bixbyite In2O3 (#206), substitutional Pd impurity at the In site (Pd_{In}), charge 0, spin 1/2, on the In site with 6 O at a mean 2.18 Å, about Ci symmetry, nucleus: In with 6 O at 2.12 to 2.23 Å, 3.81 Å from the atom with the most spin, mean of 2 alike
functional: HSE06 hybrid DFT
¹¹⁵In nuclear quadrupole coupling constant: -121 MHz
asymmetry parameter η: 0.75
N↑ − N↓ in the atom's Voronoi cell: 0.001 electrons